Calculated properties

formula & space group & case & method & remark & isotropic ¹³⁹La hyperfine coupling a [MHz] & axial ¹³⁹La hyperfine coupling b (A∥ = a + 2b) [MHz] \\
\hline
hexagonal La2O3 & P-3m1 & vanadium (V, which isn't a vacancy) on La's site, charge +1, spin 1/2, about Cs symmetry, nucleus: La with 7 O at 2.33 to 2.72 Å, 3.4 Å from the atom with the most spin, mean of 2 alike & PBEsol on HSE06 geometries & hardly checked against measurements for such a metal; the isotropic part lacks core polarization & 7.03 & 0.40 \\